DFT results

Compound, Symmetry, Case, Functional, Remark, Result
L12 YPd3, Pm-3m, "(111) surface, 7.0 Å film", r2SCAN+SOC, -, workfunction 4.1 eV
Ge2Bi2Te5, R3m, "Zn substituting for Bi (site 2 of 2), 1 in 8", optPBE-vdW, -, substitutional energy -0.1 eV
MgPbSSe, No. 10, -, r²SCAN, -, calculated E_gap 1.0 eV
Ti3Pd3Ge2Si, No. 189, "(10-10)-oriented surface, thickness t = 11.3 Å", GGA-PBEsol, -, specific surface energy 2.2 J/m²
Sc6MnAs2, No. 189, -, r²SCAN, -, unit cell dimension a 7.274 Å; cell length c 3.884 Å
BaSr15, P4/mmm, "neutral Ba interstitial, 32-atom cell, Sr-rich", r2SCAN+D3(BJ)-ATM+SOC, doubtful: it includes the strain energy of another functional's geometry, energy of formation 1.5 eV
Hf2V3Rh, R-3m, "Sc substituting for Hf, 1 in 8", r2SCAN+SOC, "doubtful: the average over energy may be far from the value at the Fermi level itself, and can even change the other way", average DOS within approximately ±0.4 eV of the Fermi level 0.882 states/eV per atom
Ga3P2As, No. 186, "neutral vacancy on the P sublattice (site 1 of 2), supercell size: 36 atoms, reference: pure elements", r²SCAN, -, energy of formation 3.9 eV
Nb2CrFe3, No. 166, "neutral vacancy on the Cr sublattice, supercell size: 24 atoms, reference: pure elements", r²SCAN, "doubtful: the cells may be in different spin or electronic states, so their differences needn't come from the stated change", energy of formation -1.3 eV
HfZrTaSi6, No. 3, "neutral vacancy on the Zr sublattice, supercell size: 36 atoms, reference: pure elements", SevenNet-0 (machine-learned potential), -, energy of formation 3.1 eV
Au2SbTe, R-3m, "(11-20) surface, 8.1 Å film", r²SCAN, -, specific surface energy 0.5 J/m²
YScCuS2Te2O14, No. 1, -, B3LYP, -, calculated E_gap 3.9 eV
GeBi2S4, No. 166, "2D sheet, 1 monolayer", DFT-LDA, -, electron effective mass 0.15 m_0
Ti2Co3NiGe4, No. 21, -, DFT-LDA, -, average DOS within approximately ±0.4 eV of the Fermi level 0.873 states/eV per atom
Ba3Sr4, No. 139, "(101)-oriented surface, thickness t = 4.7 Å", r²SCAN, -, workfunction 2.5 eV
helvine (Be3Mn4Si3O12S), -, -, HISS, not the ground state, net magnetic moment μ 0.9 μB/atom